First-principles data

formula; space group; functional; net magnetization [μB per atom]
Ir5Ga; P6_3/mcm; DFT-r2SCAN; 0.00